Computed values

We ran DFT (PBEsol) on a Mg dopant on a Zn site (next to 4 Ru and 8 Zn) in RuAg2Zn5 in C2/m (substituted fraction x = 1/20) (remark: doubtful: the average over energy may be far from the value at the Fermi level itself, and can even change the other way) and found that its electronic DOS in a window of about ±0.4 eV centered on the Fermi energy is 0.376 states/eV per atom.
We ran r2SCAN meta-GGA on Sc4Ga3Si in Pmm2 and found that its electronic DOS in a window of about ±0.4 eV centered on the Fermi energy is 0.663 states/eV per atom.
We ran DFT (PBEsol) on Mg substituting for Al in Cu2Sb-type MnAlGe in P4/nmm (1 in 8) and found that its electronic DOS in a window of about ±0.4 eV centered on the Fermi energy is 0.520 states/eV per atom, its spin polarization P close to the Fermi level is -29.30 %, its net μ_spin per cell is 14.86 μ_B and its maximum local spin moment is 1.958 μ_B.
We ran HISS on a neutral vacancy on the Ga sublattice in Ca2Cu3Ga in P6_3/mmc (36 atoms per supercell) and found that its electronic DOS in a window of about ±0.4 eV centered on the Fermi energy is 0.348 states/eV per atom.
We ran r2SCAN meta-GGA on the neutral B interstitial in Pd2In in C2/m (36 atoms per supercell) and found that its electronic DOS in a window of about ±0.4 eV centered on the Fermi energy is 0.325 states/eV per atom.
When a neutral vacancy on the Mo sublattice in Mo6IrCu in Pm-3 (32 atoms per supercell) is calculated with r²SCAN+SOC, the electronic DOS in a window of about ±0.4 eV centered on the Fermi energy is 0.898 states/eV per atom.
When IrRhCo10Ni2 in Pm is calculated with DFT (PBEsol), the electronic DOS in a window of about ±0.4 eV centered on the Fermi energy is 1.246 states/eV per atom, the spin polarization P close to the Fermi level is -47.57 %, the maximum local spin moment is 1.733 μ_B and the ΔE_mix vs. R3m RhCo5Ni and R3m IrCo5Ni is -1.653 meV atom⁻¹.
When FePdSb4 in P2_1/c is calculated with HSE06 hybrid DFT, the electronic DOS in a window of about ±0.4 eV centered on the Fermi energy is 0.298 states/eV per atom.
We ran DFT (PBEsol) on a neutral O interstitial in TiW7 in P4/mmm (32-atom cell) and found that its electronic DOS in a window of about ±0.4 eV centered on the Fermi energy is 0.452 states/eV per atom.
When a Co dopant on a Ti site in Ti2InN in P6_3/mmc (substituted fraction x = 1/16) is calculated with HSE06 hybrid DFT, the electronic DOS in a window of about ±0.4 eV centered on the Fermi energy is 0.325 states/eV per atom, the spin polarization P close to the Fermi level is 2.62 %, the net μ_spin per cell is 3.554 μ_B and the maximum local spin moment is 1.973 μ_B.
When Ni31Si12 in P321 is calculated with DFT (PBEsol), the electronic DOS in a window of about ±0.4 eV centered on the Fermi energy is 0.690 states/eV per atom.
When Ca5Sn3H in Fmmm is calculated with HSE06 hybrid DFT, the electronic DOS in a window of about ±0.4 eV centered on the Fermi energy is 0.394 states/eV per atom.
We ran DFT (PBEsol) on a S dopant on an As site (site 1 of 2) in Ga3NPAs in Cm (substituted fraction x = 1/6) and found that its electronic DOS in a window of about ±0.4 eV centered on the Fermi energy is 0.093 states/eV per atom.
When Al substituting for Sn (site 2 of 4) in Au6CuInSn8 in P-3m1 (1 in 24) is calculated with HSE06 hybrid DFT (remark: doubtful), the electronic DOS in a window of about ±0.4 eV centered on the Fermi energy is 0.294 states/eV per atom.
When Mg2PtPd in Cmmm is calculated with r2SCAN meta-GGA, the electronic DOS in a window of about ±0.4 eV centered on the Fermi energy is 0.228 states/eV per atom.
When a Zr dopant on an Y site (next to 2 C and 1 N) in Y8C3NSe4 in R-3m (12.5% Zr substitution) is calculated with DFT (PBEsol), the electronic DOS in a window of about ±0.4 eV centered on the Fermi energy is 0.250 states/eV per atom.
We ran DFT-LDA on Zr4CoCu3 in Pmm2 and found that its electronic DOS in a window of about ±0.4 eV centered on the Fermi energy is 1.011 states/eV per atom.
We ran r2SCAN meta-GGA on TiVSi4 in C2/m and found that its electronic DOS in a window of about ±0.4 eV centered on the Fermi energy is 0.421 states/eV per atom.
We ran DFT (PBEsol) on V5BGe3 in P63/mcm and found that its electronic DOS in a window of about ±0.4 eV centered on the Fermi energy is 0.730 states/eV per atom.
When Zn substituting for Al in Au5Al2 in P-1 (1 in 8) is calculated with DFT (PBEsol), the electronic DOS in a window of about ±0.4 eV centered on the Fermi energy is 0.291 states/eV per atom.
We ran HSE12 on skutterudite BaPt4Ge12 and found that its electronic DOS in a window of about ±0.4 eV centered on the Fermi energy is 0.406 states/eV per atom.
We ran DFT (PBEsol) on Fe substituting for Cr in CrCu7 in Fm-3m (1 in 4) and found that its electronic DOS in a window of about ±0.4 eV centered on the Fermi energy is 0.471 states/eV per atom, its spin polarization P close to the Fermi level is -23.03 %, its net μ_spin per cell is 14.54 μ_B and its maximum local spin moment is 3.233 μ_B.
When a neutral Ni antisite on the P site in Ba2NiP in R3m (28 atoms per supercell) is calculated with HISS, the electronic DOS in a window of about ±0.4 eV centered on the Fermi energy is 0.421 states/eV per atom.
When Ti2RhPtCu2Al2 in P-4m2 is calculated with DFT (PBEsol), the electronic DOS in a window of about ±0.4 eV centered on the Fermi energy is 0.555 states/eV per atom.
When CaLaY2Ru in P4/mmm is calculated with EV93, the electronic DOS in a window of about ±0.4 eV centered on the Fermi energy is 1.080 states/eV per atom.
We ran vdW-DF-cx on a neutral Ca vacancy (site 2 of 2) in Ca2Au2PSb in P3m1 (24-atom cell) (remark: doubtful) and found that its electronic DOS in a window of about ±0.4 eV centered on the Fermi energy is 0.304 states/eV per atom.
We ran DFT (PBEsol) on a neutral vacancy on the vanadium sublattice (next to 1 V) in Nb3V4Sn2 in P-3m1 (36 atoms per supercell) and found that its electronic DOS in a window of about ±0.4 eV centered on the Fermi energy is 1.014 states/eV per atom, its spin polarization P close to the Fermi level is -0.87 %, its net μ_spin per cell is 0.603 μ_B and its maximum local spin moment is 0.287 μ_B.
When Pd2CuSn in P4/mmm is calculated with OFR2, the electronic DOS in a window of about ±0.4 eV centered on the Fermi energy is 0.415 states/eV per atom.
We ran optB86b-vdW on a neutral Zn vacancy (next to 8 Ni and 4 Zn) in Ni6AuZn5 in P2/m (24-atom cell) and found that its electronic DOS in a window of about ±0.4 eV centered on the Fermi energy is 0.633 states/eV per atom.
We ran r2SCAN meta-GGA on Cd4FeOTe4 in I-4 (remark: doubtful: the run may have ended in a false, metastable or unconverged electronic or spin state) and found that its electronic DOS in a window of about ±0.4 eV centered on the Fermi energy is 0.274 states/eV per atom and its spin polarization P close to the Fermi level is -96.57 %.
We ran BLYP on Ti5ReMo2 in Pmm2 and found that its electronic DOS in a window of about ±0.4 eV centered on the Fermi energy is 1.398 states/eV per atom.
We ran TM on a neutral Cr antisite on the Ga site in V4Cr3Ga in P4/mmm (32 atoms per supercell) and found that its electronic DOS in a window of about ±0.4 eV centered on the Fermi energy is 0.940 states/eV per atom.